DFT results

According to B3LYP-D4/C-PCM with no outer waters, aqueous [Cr(C2H3N3)2(H2O)4]³⁺ (octahedral, quartet, ligand bound by 2 ring N, protonated at ring N ×2; ligand, in any protonation state: 1,2,4-triazole) has a r(Cr–N_ring) of 2.026 angstrom, a shortest Cr–OH2 bond length of 1.996 angstrom and a greatest chromium–oxygen bond length to an aqua ligand of 2.024 angstrom.